Simulation summary

GGA-PBEsol run on LaZn2InGe in Imm2, #44 finished: mean atomic volume = 20.6 A^3/atom
r2SCAN+D4 run on AlCu in P6/mmm, #191, +2.4% uniaxial strain along [1-100] (remark: doubtful) finished: strain energy per atom = 3.361 meV atom⁻¹